Computed values

cubic BaZrO<sub>3</sub> in Pm-3m | r2SCAN+rVV10 | formation energy -3.67 eV per atom; vs experimental value: formation enthalpy = -423.2 kcal/mol (298 K)
Ba3Ga2Ge4 in I41/amd | DFT (r2SCAN) | formation energy -0.57 eV per atom
TiNb<sub>3</sub>V<sub>7</sub>Mo in P3m1 | DFT (r2SCAN) | formation energy -0.07 eV per atom
Zn<sub>2</sub>GeSiN<sub>4</sub> in I-4 | DFT (r2SCAN) | formation energy -0.63 eV per atom
MgGa<sub>2</sub>Ge<sub>2</sub>As<sub>2</sub> in R-3m | r2SCAN+rVV10 | formation energy -0.30 eV per atom
RbTlCdS<sub>3</sub> in Cc | r2SCAN+rVV10 | formation energy -0.80 eV per atom
CuAsTe in C2/c | r2SCAN+rVV10 | formation energy -0.01 eV per atom
SnSe in R-3m | r2SCAN+rVV10 | formation energy -0.42 eV per atom; vs experimental value: SnSe (Pnma): formation enthalpy = -88.6 kJ/mol
LiCu<sub>3</sub>Bi<sub>8</sub>Te<sub>2</sub> in P3m1 | r2SCAN+rVV10 | formation energy -0.08 eV per atom
Tl<sub>3</sub>InSb<sub>2</sub>Te<sub>2</sub>Se<sub>4</sub> in P2/m | DFT (r2SCAN) | formation energy -0.40 eV per atom
Ga2AlO4 in C2/m | DFT (r2SCAN) | formation energy -2.40 eV per atom
BaAl<sub>4</sub>GeTe<sub>8</sub> in C2 | DFT (r2SCAN) | formation energy -0.70 eV per atom